Calculated properties

Zr5Ag in P4/mmm, no. 123 / MEAM (force field) / lowest optical phonon frequency at Γ (imaginary shown as negative) 70.16 cm-1